{"compound": "(V_O + 2H) defect near the interface of SiO₂ on the polar surfaces of GaN", "system": "2.5 Å into amorphous SiO₂ from interface 1 (Ga face, (0001), of GaN)", "method": "DFT-HSE06", "remark": "one site in one model; the defect moves or rebonds away from this site; not checked against measurements", "binding energy (positive if bound) relative to 2 separate atoms of interstitial H 3.9 Å into the amorphous SiO2 (Fermi level at mid-gap of GaN) [eV]": -1.41}